Calculations on N on O's site next to Y on Hf's site in monoclinic HfO2 (space group P21/c) (charge +4, at a 3-fold site of O, C1 symmetry, local vibrational mode: the 3rd highest of 3) with RPBE at r²SCAN's lattice (remark: its lab check passed, but had no case like this) yield a mode frequency (harmonic) of 873 cm-1.
Calculations on the band of the twist of SiH2 bonded to Cl and Ge (one mode per cell) at the reacting site after the step SiH2Cl2(g) → SiH2Cl* + Cl* (at two bonded surface atoms (bare Ge and bare Ge)) on otherwise H-covered Si(110) (1.3 nm² cell) with PBEsol (remark: the product may have lower forms) yield a harmonic normal-mode frequency of 649 cm-1.
With r²SCAN, we obtain for interstitial B in α-quartz SiO2 (space group P3221) (charge +1, C1 symmetry, local vibrational mode: the highest of 3) (remark: its lab check passed, but had no case like this; the structure may be metastable in r2SCAN) a mode frequency (harmonic) of 1601 cm-1, a harmonic LVM frequency for ¹⁰B instead of ¹¹B at the defect B site of 1652 cm-1 and a ¹⁸O-labelled mode wavenumber in the harmonic approximation (label replacing one ¹⁶O at 1.30 Å from the B of the defect) of 1580 cm-1.
With HSE06 at r²SCAN's lattice, we obtain for O on N's site next to interstitial H in wurtzite AlN (space group P63mc) (charge 0, Cs symmetry, local vibrational mode: the 3rd highest of 3) a mode frequency (harmonic) of 1279 cm-1.
Calculations on a H–Cl defect pair (H_i–Cl_O) in alpha-Al2O3 (space group R-3c) (charge +2, C1 symmetry, local vibrational mode: the 2nd highest of 3, a bend or wag of H across its bond to O) with PBEsol at r²SCAN's lattice yield a mode frequency (harmonic) of 1239 cm-1.
With RPBE at r²SCAN's lattice, we obtain for a C–Al defect pair (CSi–AlSi) in beta-Si3N4 (charge 0, C1 symmetry, local vibrational mode: the highest of 3) a mode frequency (harmonic) of 1314 cm-1.
With HSE06 at r²SCAN's lattice, we obtain for a C–C defect pair (CO–CO) in HfZrO4 (space group Pc) (polar orthorhombic phase, Hf and Zr in alternate (001) planes, charge +2, at a 3-fold site of O, C1 symmetry, local vibrational mode: the only one, mainly a stretch of C-C) (remark: its lab check passed, but had no case like this) a mode frequency (harmonic) of 1948 cm-1.
With rev-vdW-DF2, we obtain for the band of the rock of CH3 bonded to C (the 2nd highest in wavenumber of 3 such; 3 modes per cell) at the reacting site after the step O-H* + Hf(NEtMe)4 → O-Hf(NEtMe)3* + HNEtMe on (OH + H)/Ge(100)-(2×1) with one pair on every dimer and all pairs oriented alike along the row (1.3 nm² surface cell) (remark: the product may have lower forms) an intensity-weighted centroid of the harmonic frequencies of 867 cm-1.
Calculations on the band of the antisymmetric C-H stretch of CH2 bonded to C and S (mixed with the antisymmetric C-H stretch of CH3 bonded to C; one mode per cell) at the reacting site after the step EtSH → SEt* + H* (EtSH dissociates at a bond to H) on clean Mo(110) surface (1.1 nm² surface cell) with rev-vdW-DF2 (remark: such values missed their lab check in r2SCAN+rVV10; the product may have lower forms) yield a harmonic normal-mode frequency of 3028 cm-1.
With PBEsol at r²SCAN's lattice, we obtain for a N interstitial defect (N_i) in 3C-SiC (3C polytype, charge +2, C2v symmetry, local vibrational mode: the only one, mainly a stretch of C-N) a mode frequency (harmonic) of 1503 cm-1.